Calculated properties

* fluorinated monoclinic HfO2(001), with 7.6 bridging F per nm², Zr atom (bonded to 4 Cl, and to O and F of the surface) of intact adsorbed ZrCl4, coverage 0.95 per nm²: r²SCAN ΔSCF on r²SCAN+rVV10 geometries (remark: not checked against measurements; one of several forms of this termination; the surface is metastable, as it has a lower form; less sure for a transition metal in a compound) core-level Zr 3d5/2 binding-energy shift (relative to Zr bonded to 4 Cl in gaseous ZrCl4) -1.12 eV, initial-state part of the Zr 3d5/2 shift (relative to Zr bonded to 4 Cl in gaseous ZrCl4) -0.04 eV, final-state (screening) part of the Zr 3d5/2 shift (relative to Zr bonded to 4 Cl in gaseous ZrCl4) -1.08 eV
* clean (-111)-oriented monoclinic ZrO2 surface, surface Zr atom (bonded to 6 O, and to C of the adsorbate; 0.9 Å below the adsorbate-free surface's top heavy atom) beside intact adsorbed AlMe2Cl, coverage 0.75 per nm²: HSE06 ΔSCF on r²SCAN+rVV10 geometries (remark: its lab check passed, but had no case like this; less sure for a transition metal in a compound) core-level Zr 3d5/2 binding-energy shift (relative to the substrate's own line) 0.18 eV
* silylated SiO2 (α-cristobalite, (101) face) with 2.4 –OSi(CH₃)₃ and 2.4 residual OH per nm², Zr atom (in a molecule with no bond to the surface; bonded to 4 N) of intact adsorbed Zr(NEtMe)4, coverage 0.61 per nm²: r²SCAN ΔSCF on r²SCAN+rVV10 geometries (remark: not checked against measurements; one of several forms of this termination; less sure for a transition metal in a compound) core-level Zr 3d5/2 binding-energy shift (relative to Zr bonded to 4 N in gaseous Zr(NEtMe)4) -0.60 eV, initial-state part of the Zr 3d5/2 shift (relative to Zr bonded to 4 N in gaseous Zr(NEtMe)4) -0.04 eV, final-state (screening) part of the Zr 3d5/2 shift (relative to Zr bonded to 4 N in gaseous Zr(NEtMe)4) -0.56 eV